Simulation summary

compound; space group; case; theory; remark; result
ScZr2Au6 (100) surface; C2/m, monoclinic; thickness t = 8.6 Å; HSE12s; -; calculated Eg 0.0 eV
YMnRuC2; I-4m2; Fe substituting for Ru, 1 in 5; DFT-PBEsol; -; substitution energy -1.1 eV
Mn2Ge; P63/mmc, hexagonal; substitutional As on the Ge site, 25% As doping; PBEsol+DMFT; -; "maximum PM-phase persistent d-shell moment 2.659 Bohr magnetons; highest instantaneous on-site magnetic moment of the d electrons 3.021 Bohr magnetons"
La3SnO3; C2/m, monoclinic; substitutional In on the Sn site, site fraction 1/4; DFT-HSE06; doubtful; substitution energy 0.5 eV
Nb3CoBi; P21/m, monoclinic; -; mBEEF; -; D(E) averaged from about 0.4 eV below to about 0.4 eV above EF 0.716 states/eV per atom
Sr3AuSn3; P-1; -; DFT-PBEsol; -; D(E) averaged from about 0.4 eV below to about 0.4 eV above EF 0.339 states/eV per atom
Pt5Cu7; P3m1, trigonal; -; DFT (LDA); -; D(E) averaged from about 0.4 eV below to about 0.4 eV above EF 0.532 states/eV per atom
InGa6AlN8; F-43m, cubic; neutral Ga vacancy, 32 atoms per supercell; DFT-PBEsol; doubtful: the moment doesn't fit the electron count, so bands are partly filled on this k-mesh; "calculated largest gap near EF 1.050 eV; calculated E_gap (HOMO-LUMO) 0.000 eV"
LaCrSe3 (010) surface; Pnma, orthorhombic; thickness t = 3.9 Å; DFT-PBEsol; -; largest local magnetic moment (spin contribution) 2.651 Bohr magnetons
NbAu2Ag (110) surface; P4/mmm, tetragonal; thickness t = 6.1 Å; DFT (LDA); doubtful: it includes the strain energy of another functional's geometry; surface energy 2.0 J/m^2
Ca8PN4; F-43m; (001) surface, 5.2 Å film; DFT-r2SCAN; doubtful: it includes the strain energy of another functional's geometry; surface energy 0.5 J/m^2
ScBiO3; P21/c; (001) surface, 3.8 Å film; r2SCAN+rVV10; -; calculated Eg 4.3 eV